* HfTa2WSi2 (space group Fmm2, No. 42): r2SCAN+D3(BJ)-ATM volume 16 A^3/atom
* IrPt(10-11) slab (space group R-3m, No. 166), 9.5 Å thick: GGA-PBEsol mean density of states in a window of roughly ±0.2 eV centred on EF 1.410 states/eV per atom
* BaIrRhCu(11-20) slab (space group R3m, No. 160), 8.7 Å thick: BEEF-vdW mean density of states in a window of roughly ±0.2 eV centred on EF 1.073 states/eV per atom, highest spin moment of any atom 0.000 μ_B
* Ge5Te6 (space group C2/m), neutral H interstitial, 33-atom cell: DFT-LDA mean density of states in a window of roughly ±0.4 eV centred on EF 0.431 states/eV per atom
* Mg14NbCu (space group P-6m2, No. 187), neutral H at an interstitial site (H_i), supercell of 48 atoms: GGA-PBEsol mean density of states in a window of roughly ±0.4 eV centred on EF 0.464 states/eV per atom
* BaCaPt (space group P4/nmm, No. 129): r²SCAN calculated band gap 0.0 eV
* Li4SeO5(001) slab (space group C2/c, No. 15), 15.5 Å thick: GGA-PBEsol electron affinity (EA) 2.8 eV
* Y2InN (space group Cmcm), (001) surface, 9.6 Å film: r2SCAN+D3(BJ) surface formation energy 1.2 J/m²
* MnFe3Co (space group Imm2, No. 44): HISS mean density of states in a window of roughly ±0.2 eV centred on EF 0.216 states/eV per atom, spin polarization near EF -14.46 %, highest spin moment of any atom 3.697 μ_B
* MgSc2MoO6 (space group R3, No. 146), neutral interstitial O (O_i), 40-atom cell, chemical potentials of the pure elements: r²SCAN E_f -1.3 eV
* Hf2TiPt2NiAl3 (space group Amm2): r²SCAN volume 16 A^3/atom
* Ba2SrCa (space group P4mm, No. 99), Mg substitutional on Ba (Mg_Ba) (next to 8 Ba, 4 Ca and 2 Sr), 1 of 16 replaced: r2SCAN+SOC mean density of states in a window of roughly ±0.4 eV centred on EF 1.341 states/eV per atom
* TiVO3 (space group R32), neutral O vacancy (site 2 of 2), 40-atom cell: r²SCAN net spin magnetisation per cell 0.000 μ_B, highest spin moment of any atom 1.930 μ_B
* LaRhPd2Al4 (space group R-3m, No. 166), neutral Pd-on-Rh antisite (Pd_Rh), supercell of 32 atoms: GGA-PBEsol mean density of states in a window of roughly ±0.4 eV centred on EF 0.493 states/eV per atom
* Na2ThF6 (space group P321), (10-10) surface, 5.2 Å film: OFR2 (remark: doubtful: it includes the strain energy of another functional's geometry) surface formation energy 0.4 J/m²
* Mg4HgPbSe4Te2 (space group Cm): SevenNet-0 (machine-learned potential) volume 32 A^3/atom
* Ag5F6 (space group C2/m, No. 12), neutral Ag monovacancy (V_Ag) (site 1 of 3), 33-atom supercell, Ag-rich conditions: DFT-LDA (remark: doubtful: it includes the strain energy of another functional's geometry) E_f 0.6 eV
* TiRuRhZn, (110)-cut slab, approximately 8 Å thick, with Ir on the outermost Rh sites: HSE mean density of states in a window of roughly ±0.2 eV centred on EF 0.429 states/eV per atom
* Nb3B4 (space group Immm), (100) surface, 6.3 Å film: HSE (remark: doubtful: it includes the strain energy of another functional's geometry) surface formation energy 3.5 J/m²
* Ti6CuAl (space group P-6m2, No. 187), neutral Ti monovacancy (V_Ti) (site 2 of 2), supercell of 24 atoms: rVV10 mean density of states in a window of roughly ±0.4 eV centred on EF 1.354 states/eV per atom
* NaCa3Bi2H(010) slab (space group Immm, No. 71), 9.4 Å thick: PET-OMat-S (machine-learned potential) surface formation energy 0.6 J/m²
* Ti5Cu3Al2 (space group P3m1, No. 156), neutral Al-on-Ti antisite (Al_Ti) (site 4 of 5), 40-atom cell, chemical potentials of the pure elements: PET-MAD-S 1.6 (machine-learned potential) E_f -1.1 eV
* SnSi3 (space group C2/m, No. 12), neutral Sn-on-Si antisite (Sn_Si) (site 2 of 3), supercell of 32 atoms: GGA-PBEsol mean density of states in a window of roughly ±0.4 eV centred on EF 0.197 states/eV per atom
* WC-type niobium(III) nitride (space group P-6m2, No. 187), Mo substitutional on Nb (Mo_Nb), 12.5% Mo doping: vdW-DF-cx mean density of states in a window of roughly ±0.4 eV centred on EF 0.172 states/eV per atom